DFT results

inverse Heusler Fe₂RhGe was studied in r2SCAN meta-GGA, where its cell volume per atom equals 12.7 A^3/atom.
Within r²SCAN+rVV10, cubic Am1 Cl6 Li1 Rb2 [Fm3̄m] is found to have a cell volume per atom of 27.9 A^3/atom.
tetragonal Co1 Sb5 Ti10 [I422] was studied in r2SCAN meta-GGA, where its cell volume per atom equals 17.8 A^3/atom.
Within r²SCAN+U+rVV10, tetragonal Cl2 Cr1 Cs2 F4 [I4/mmm] is found to have a cell volume per atom of 21.8 A^3/atom.